Simulation summary

1. Ba2PdO3 (Immm): G0W0 from r2SCAN (with r2SCAN's spin-orbit coupling added) calculated smallest direct gap from G0W0 with spin-orbit coupling 2.25 eV, calculated offset of the smallest direct gap above the band gap in G0W0 with SOC 0.48 eV